Simulation summary

Task: estimate the r²SCAN result for AlGa3PdNi3 in R3.
Answer: average Bader charge of Ni -0.63 e, average Bader charge of Pd -0.94 e, average Bader charge of Ga 0.34 e and average Bader charge of Al 1.80 e

Task: estimate the r²SCAN result for BaMg2Sn2 in P4/nmm.
Answer: electron occupation of the 5p subshell per barium atom 6.0, normalized first moment of the occupied Ba 5p projected density of states about E_F -14.20 eV, electron occupation of the 5s subshell per tin atom 1.7, normalized first moment of the occupied Sn 5s projected density of states about E_F -7.45 eV, electron occupation of the 5p subshell per tin atom 4.0 and normalized first moment of the occupied Sn 5p projected density of states about E_F -2.16 eV

Task: estimate the r²SCAN result for YbRbP4O12 in P2_1/c.
Answer: electron occupation of the 4p subshell per rubidium atom 6.0, occupied Rb 4p band center relative to the valence band maximum -8.26 eV, electron occupation of the 5d subshell per ytterbium atom 1.2, occupied Yb 5d band center relative to the valence band maximum -3.73 eV, electron occupation of the 4f subshell per ytterbium atom 13 and occupied Yb 4f band center relative to the valence band maximum -1.16 eV

Q: What does r²SCAN+rVV10 give for Pu3CeRb4S8 in R-3m?
A: The distance between the nearest plutonium and sulfur atoms is 2.82 angstrom, the distance between the nearest cerium and sulfur atoms is 2.86 angstrom and the distance between the nearest rubidium and sulfur atoms is 3.32 angstrom.

Task: estimate the r²SCAN result for Cr8Nb3Si8 in Pnma.
Answer: nearest-neighbour Cr–Cr distance 2.36 angstrom, distance between the nearest chromium and silicon atoms 2.38 angstrom and distance between the nearest niobium and silicon atoms 2.55 angstrom

Q: What does r²SCAN give for InMg in P4/mmm?
A: The DOS at the Fermi level is 0.35 per eV per atom.

Task: estimate the r²SCAN+rVV10 result for SrCaLa2Se4 in P2/m.
Answer: average Bader charge of Sr 1.42 e, average Bader charge of Ca 1.46 e, average Bader charge of La 1.60 e and average Bader charge of Se -1.52 e

Task: estimate the r²SCAN+rVV10 result for SrCl2·6H2O in P321.
Answer: CBM effective mass 0.47 mₑ

Q: What does r²SCAN give for Na6Cl5F in C2/m?
A: The distance between the nearest sodium and fluorine atoms is 2.50 angstrom and the distance between the nearest sodium and chlorine atoms is 2.71 angstrom.

Q: What does r²SCAN give for Ca3NiSi3 in C2/m?
A: The V_zz(Ni) is 2.19 ×10²¹ V/m², the η of the EFG at Ni is 0.04, the magnitude of the Ni quadrupole coupling constant is 8.59 MHz and the highest zero-field quadrupole resonance frequency of the Ni nuclei is 4.30 MHz.

Task: estimate the r²SCAN+rVV10 result for C7H11NO8Sr in P-1.
Answer: shear modulus 12.9 GPa, Young's modulus of elasticity 34.2 GPa, transverse contraction ratio 0.32, ρ 2.12 g/cm^3, B 27.5 GPa and elastic anisotropy (universal index) 5.7

Task: estimate the r²SCAN result for Ga2ZnSiAs4 in I-42m.
Answer: CBM effective mass 0.15 mₑ

Q: What does r²SCAN give for Fe4VZr in F-43m?
A: The optical dielectric constant (real part, 633 nm) is -2.9 and the imaginary part of the dielectric function at 633 nm is 28.

Task: estimate the r²SCAN result for IrRhV2 in Amm2.
Answer: V/N 14 A^3/atom

Task: estimate the r²SCAN result for CoCu2Al3 in P4/mmm.
Answer: optical dielectric constant (real part, 633 nm) -1.6 and imaginary part of the dielectric function at 633 nm 27

Q: What does r²SCAN give for KH3FPO4 in P2_1/c?
A: The V_zz(K) is 1.48 ×10²¹ V/m², the η of the EFG at K is 0.93, the magnitude of the K quadrupole coupling constant is 2.16 MHz, the highest zero-field quadrupole resonance frequency of the K nuclei is 1.23 MHz, the V_zz(P) is -3.00 ×10²¹ V/m² and the η of the EFG at P is 0.92.

Q: What does r²SCAN give for HgVAsO6 in P312?
A: The average Bader charge of Hg is 1.28 e, the average Bader charge of V is 2.37 e, the average Bader charge of As is 2.89 e and the average Bader charge of O is -1.09 e.

Q: What does r²SCAN give for AlCuF5 in Immm?
A: The E above hull is 50 meV per atom, the atomization energy per atom is 4.64 eV/atom and the ρ is 3.88 g/cm^3.

Task: estimate the r²SCAN+rVV10 result for C9H20Br5N in I-4.
Answer: effective mass of electrons in the (001) plane 1.1 mₑ and effective mass of electrons along the crystallographic c axis 0.74 mₑ

Task: estimate the r²SCAN result for Al3PtBa in I4mm.
Answer: barium 5d density of states at the Fermi energy per eV per barium atom 0.57, platinum 5d density of states at the Fermi energy per eV per platinum atom 0.24 and aluminum 3p density of states at the Fermi energy per eV per aluminum atom 0.42

Task: estimate the r²SCAN+U result for AuNiAgO4 in Imma.
Answer: silver 4d density of states at the Fermi energy per eV per silver atom 0.30, nickel 3d density of states at the Fermi energy per eV per nickel atom 0.27, gold 5d density of states at the Fermi energy per eV per gold atom 0.44 and oxygen 2p density of states at the Fermi energy per eV per oxygen atom 0.39

Task: estimate the r²SCAN+rVV10 result for Na3NbSe4 in P-43m.
Answer: energy spacing of the two uppermost valence bands 0.00 eV

Task: estimate the r²SCAN result for Ir3NpRb2O12 in R-3m.
Answer: formation enthalpy -1.5 eV/atom

Task: estimate the r²SCAN result for Al2Zn9Ca in I4_1/amd.
Answer: imaginary dielectric function ε_2 (interband only) at 3 eV 14 and imaginary dielectric function ε_2 (interband only) at 5 eV 3.2